Simulation summary

Task: estimate the HSE06 result for the (110) surface of BaPdS2 in Cmcm (5.7 Å film).
Answer: mean distance to the nearest neighbour 2.548 Å, distance between the film's outermost nuclei 3.724 Å and shortest distance between two atoms 2.350 Å

Task: estimate the PBEsol result for a neutral missing gallium atom (VGa) (site 1 of 3) in Sr2Au3Ga4Bi in P-4m2, No. 115 (30-atom cell, from the pure elements) (remark: doubtful: it relaxed to a cell whose proportions differ from the given one's by over 8%).
Answer: defect formation energy 1.5 eV

Q: What does PBEsol give for the (1 1 0) facet of Ti2FeIn in P4/mmm, No. 123 (4.1 Å film)?
A: The density of states within about 0.2 eV of the Fermi level is 1.032 states/eV per atom.

Task: estimate the PET-OMat-S (machine-learned potential) result for Ni3Cu4 in C2/m, No. 12.
Answer: lowest optical phonon at the zone centre (negative if imaginary) 118.6 cm⁻¹

Task: estimate the PBEsol result for substitutional silicon on the gallium site (SiGa) in UPtGa in P-62m, No. 189 (16.7% Si).
Answer: lattice constant a 6.886 Å, lattice constant c 4.080 Å, mean distance from the doped site to its 12 nearest neighbours 2.949 Å and change in volume per atom -0.428 %

Q: What does r²SCAN give for the (100) surface of MgSeO3 in Pnma (8.8 Å film)?
A: The mean distance to the nearest neighbour is 1.795 Å, the distance between the film's outermost nuclei is 7.904 Å and the shortest distance between two atoms is 1.710 Å.

Q: What does r²SCAN+D3(BJ) give for substitutional bismuth on the sulfur site (BiS) in ordered Sn0.6Ge0.4S0.4Se1.6 in P-3m1, No. 164 (1 in 6) (remark: doubtful: it includes the strain energy of another functional's geometry)?
A: The substitution energy is 3.0 eV.

Task: estimate the HSE06 result for a neutral missing oxygen atom (VO) (site 1 of 5) in Ba2OsHO6 in Cm, No. 8 (30-atom cell, from the pure elements) (remark: not the ground state; doubtful: it includes the strain energy of another functional's geometry).
Answer: defect formation energy 3.3 eV

Task: estimate the rev-vdW-DF2 result for the (0 0 1) facet of BaPtAl2 in Cmcm, No. 63 (3.7 Å film).
Answer: work function 3.5 eV

Task: estimate the r²SCAN result for the (10-10) surface of Hf2NbC3 in P-3m1 (8.4 Å film) (remark: doubtful: the average over energy may be far from the value at the Fermi level itself, and can even change the other way).
Answer: density of states within about 0.2 eV of the Fermi level 0.282 states/eV per atom

Task: estimate the HSE06 result for Pb substituting for W in W in Im-3m (1 in 54) (remark: doubtful: it includes the strain energy of another functional's geometry).
Answer: substitution energy 3.1 eV

Q: What does PBEsol+D3(BJ) give for ZnGaBi in F-43m, No. 216 (remark: doubtful: it includes the strain energy of another functional's geometry)?
A: The energy of formation is 0.1 eV/atom.